Simulation summary

Task: estimate the DFT (PBEsol) result for Mo lattice-matched in-plane to an Al(100) substrate (remark: the same calculation in r2SCAN+rVV10 missed its lab check on wetting; a layer relaxed to another structure in this method).
Answer: energy per atom to add ML 2, referenced to strain-free bulk metal 0.42 eV and energy per atom to add ML 3, referenced to strain-free bulk metal 0.28 eV

Task: estimate the r²SCAN+rVV10 result for Nb lattice-matched in-plane to an Pt(100) substrate (remark: this method missed its lab check on wetting; the program warned about an electronic state).
Answer: energy per atom to add ML 2, referenced to strain-free bulk metal -0.33 eV, energy per atom to add ML 3, referenced to strain-free bulk metal 0.28 eV and burial energy per atom of the first monolayer, below the substrate's top layer -1.65 eV

Q: What does r²SCAN+rVV10 give for pseudomorphic Ni on Au(110) (remark: this method missed its lab check on wetting; two layers have merged into one denser, buckled layer; includes a change of the substrate itself; a form with a torn or sheared substrate is lower)?
A: The energy per atom to add ML 2, referenced to strain-free bulk metal is 0.85 eV.

Task: estimate the DFT (PBEsol) result for pseudomorphic V on clean MgO(100) (remark: the same calculation in r2SCAN+rVV10 missed its lab check on wetting; a layer relaxed to another structure in this method).
Answer: energy per atom to add ML 2, referenced to strain-free bulk metal -0.52 eV and energy per atom to add ML 3, referenced to strain-free bulk metal -0.20 eV

Q: What does RPBE give for Cu lattice-matched in-plane to an Al(110) substrate (remark: the same calculation in r2SCAN+rVV10 missed its lab check on wetting; two layers have merged into one denser, buckled layer)?
A: The energy per atom to add ML 2, referenced to strain-free bulk metal is 0.30 eV and the energy per atom to add ML 3, referenced to strain-free bulk metal is -0.12 eV.

Q: What does DFT (PBEsol) give for V lattice-matched in-plane to an Al(100) substrate (remark: the same calculation in r2SCAN+rVV10 missed its lab check on wetting; a layer relaxed to another structure in this method)?
A: The energy per atom to add ML 2, referenced to strain-free bulk metal is -0.14 eV and the energy per atom to add ML 3, referenced to strain-free bulk metal is -0.03 eV.

Task: estimate the RPBE result for a coherent epitaxial Rh layer on clean c-TaN(100) (remark: the same calculation in r2SCAN+rVV10 missed its lab check on wetting; depends on the slab's thickness, as the crystal is unstable; includes a change of the substrate itself; a form with a torn or sheared substrate is lower; a soft, vacancy-free slab, unlike the real crystal; the slab's layers can slide, which moves energies by 0.2 eV).
Answer: energy per atom to add ML 2, referenced to strain-free bulk metal 0.59 eV

Task: estimate the rev-vdW-DF2 result for pseudomorphic Zn on Au(110) (remark: the same calculation in r2SCAN+rVV10 missed its lab check on wetting; two layers have merged into one denser, buckled layer; includes a change of the substrate itself; a form with a torn or sheared substrate is lower).
Answer: energy per atom to add ML 2, referenced to strain-free bulk metal 0.17 eV

Task: estimate the RPBE result for pseudomorphic V on Ir(100) (remark: the same calculation in r2SCAN+rVV10 missed its lab check on wetting; a layer relaxed to another structure in this method).
Answer: energy per atom to add ML 2, referenced to strain-free bulk metal -0.06 eV and energy per atom to add ML 3, referenced to strain-free bulk metal 0.17 eV

Q: What does r²SCAN+rVV10 give for V lattice-matched in-plane to an Pd(110) substrate (remark: this method missed its lab check on wetting; the slab's magnetism may be an artefact)?
A: The energy per atom to add ML 2, referenced to strain-free bulk metal is 0.32 eV, the energy per atom to add ML 3, referenced to strain-free bulk metal is -0.16 eV and the burial energy per atom of the first monolayer, below the substrate's top layer is -0.53 eV.

Q: What does RPBE give for Pb lattice-matched in-plane to an Mg(0001) substrate (remark: the same calculation in r2SCAN+rVV10 missed its lab check on wetting; a layer relaxed to another structure in this method)?
A: The energy per atom to add ML 2, referenced to strain-free bulk metal is 0.28 eV and the energy per atom to add ML 3, referenced to strain-free bulk metal is 0.21 eV.

Q: What does r²SCAN+rVV10 give for pseudomorphic Rh on V(110) (remark: this method missed its lab check on wetting; the slab's magnetism may be an artefact)?
A: The energy per atom to add ML 2, referenced to strain-free bulk metal is 0.49 eV, the energy per atom to add ML 3, referenced to strain-free bulk metal is 0.21 eV and the burial energy per atom of the first monolayer, below the substrate's top layer is 0.47 eV.

Q: What does RPBE give for Fe lattice-matched in-plane to an Rh(111) substrate (remark: the same calculation in r2SCAN+rVV10 missed its lab check on wetting; a layer relaxed to another structure in this method)?
A: The energy per atom to add ML 2, referenced to strain-free bulk metal is 0.05 eV and the energy per atom to add ML 3, referenced to strain-free bulk metal is 0.15 eV.

Q: What does DFT (PBEsol) give for a coherent epitaxial Re layer on clean c-TaN(100) (remark: the same calculation in r2SCAN+rVV10 missed its lab check on wetting; depends on the slab's thickness, as the crystal is unstable; a layer relaxed to another structure in this method; includes a change of the substrate itself; a form with a torn or sheared substrate is lower; a soft, vacancy-free slab, unlike the real crystal; the slab's layers can slide, which moves energies by 0.2 eV)?
A: The energy per atom to add ML 2, referenced to strain-free bulk metal is -0.43 eV.

Q: What does rev-vdW-DF2 give for a coherent epitaxial W layer on clean c-TaN(100) (remark: the same calculation in r2SCAN+rVV10 missed its lab check on wetting; depends on the slab's thickness, as the crystal is unstable; includes a change of the substrate itself; a soft, vacancy-free slab, unlike the real crystal; the slab's layers can slide, which moves energies by 0.2 eV)?
A: The energy per atom to add ML 2, referenced to strain-free bulk metal is -0.43 eV.

Q: What does RPBE give for pseudomorphic Co on Pt(110) (remark: the same calculation in r2SCAN+rVV10 missed its lab check on wetting; a layer relaxed to another structure in this method)?
A: The energy per atom to add ML 2, referenced to strain-free bulk metal is 0.68 eV.